r²SCAN gives MgIn2S4 (I-4) a DOS effective mass of electrons m_de of 0.28 mₑ, a smallest principal value of the conduction-band effective mass tensor of 0.28 mₑ, a largest principal value of the conduction-band effective mass tensor of 0.30 mₑ, an energy separation to the next conduction band at the CBM of 1.42 eV, a DOS effective mass m_d* for holes of 4.76 mₑ and a smallest principal effective mass of holes of 1.49 mₑ.